crystal; space group; method; result; expt.
Ac2O3; Pbcn, orthorhombic; r²SCAN; "mass density 8.66 g cm⁻³; decomposition energy ΔE_d (compound minus competing phases) 58 meV per atom; cohesion energy 6.66 eV atom⁻¹"; Ac2O3 (hexagonal, P-3m1): density = 9.19 g/cm³ (293 K)
SbP2; P2/m; r2SCAN+rVV10; "mass density 4.22 g cm⁻³; decomposition energy ΔE_d (compound minus competing phases) 82 meV per atom; cohesion energy 3.21 eV atom⁻¹; electronic DOS g(E_F) 0.06 per eV per atom"; -
MoRe4C3; P-6m2, hexagonal; r²SCAN; "mass density 16.22 g cm⁻³; decomposition energy ΔE_d (compound minus competing phases) 3 meV per atom; cohesion energy 7.43 eV atom⁻¹; electronic DOS g(E_F) 0.23 per eV per atom"; -
ordered IrGe0.5Si0.5; Pmn2_1, orthorhombic; r²SCAN; "mass density 13.51 g cm⁻³; decomposition energy ΔE_d (compound minus competing phases) 34 meV per atom; cohesion energy 6.22 eV atom⁻¹; electronic DOS g(E_F) 0.50 per eV per atom"; -